Computed values

| Formula | Symmetry | Functional | Remark | Net magnetic moment [μB per atom] |
|---|---|---|---|---|
| NiRuGa$_{2}$ | Fm-3m | r2SCAN | - | 0.00 |
| Mn$_{3}$N | Cmmm | r2SCAN | - | 0.06 |
| holmium ytterbium nitride (Ho2YbN2) | No. 164 | r²SCAN+D4 | 4f moments left out; the magnetic order is undecided | 0.03 |
| BaI$_{2}$ | Pnnm | HSE06 | - | 0.00 |